Calculated properties

Q: What does HISS give for missing O atom with N added, near the boundary of amorphous HfO$_2$ on amorphous InGaZn$_4$O$_7$ (0.2 Å into the a-HfO$_2$ from interface 1) (remark: one site in one model; the defect moves or rebonds away from this site; a lower structure may be missing; the passivant doesn't stay bonded at the defect; a nearby site is lower; a lower state of another sort isn't counted; includes a wider rearrangement of the stack; not checked against measurements)?
A: The binding energy (positive if bound) relative to a free N atom (Fermi level at the VBM of amorphous InGaZn4O7) is 9.11 eV and the binding energy (positive if bound) relative to a free N atom (Fermi level at mid-gap of amorphous InGaZn4O7) is 4.02 eV.